Simulation summary

crystal & space group & functional & result \\
\hline
Sr3SbAs & P21/c & r2SCAN+rVV10 & bulk over shear modulus 1.79; longitudinal sound speed 3.69 km/s; transverse sound speed 2.09 km/s; mean sound speed 2.32 km/s; Debye temperature 211 K; minimum lattice thermal conductivity 0.41 W/(m K) \\
CrNbI₆ & #8 & HSE06 & theoretical band gap 0.78 eV \\
PtVS2 & R-3m & r²SCAN & sizes of spin moments (with spin-orbit coupling, V) 0.56 μB \\
Ra₂FePuO₆ & #225 & r2SCAN+U & site moments (Fe) 3.99 μB; site moments (Pu) 3.00 μB; site moments (O) 0.04 μB \\
ordered Sr₀.₅Ca₀.₅Cu & #160 & r2SCAN+rVV10 & electrons per atom (filled shells, Cu 3d) 9.9; band centre from the Fermi level (filled shells, Cu 3d) -3.14 eV \\
Ca2Pt3Al4Si & P-4m2 & r²SCAN & formation energy -0.92 eV/atom \\
MgCu6Si2 & P4/mmm & r²SCAN & volume 13.4 Å³/atom \\
Ti4CrCo3 & P4/mmm & r²SCAN & log moment slope with log volume 2.08; hydrostatic bulk modulus 152 GPa \\
NdMn₁₂ & #119 & r²SCAN & colour CIELAB (L*) 74; colour CIELAB (a*) 2; colour CIELAB (b*) 1; colour CIELAB (C*) 2 \\
La6Ge2BiSe3 & C2/m & r2SCAN+rVV10 & colour CIELAB (L*) 63; colour CIELAB (a*) 0.00; colour CIELAB (b*) -3; colour CIELAB (C*) 3 \\
Ho₅Tl₃ & #140 & r²SCAN & volume 28.2 Å³/atom \\
Y4RuAg3 & P4/mmm & r²SCAN & states at the Fermi level per eV per atom of its element (Y 4d) 0.78; states at the Fermi level per eV per atom of its element (Ru 4d) 0.44; states at the Fermi level per eV per atom of its element (Ag 4d) 0.068 \\